Simulation summary

1. Fe1 La1 O6 Sn1 Sr1 in Pc, Sb substitutional on Sn (SbSn), 1 out of 4: HSE06 hybrid DFT (remark: not the ground state; doubtful) calculated widest gap near the Fermi level 1.431 eV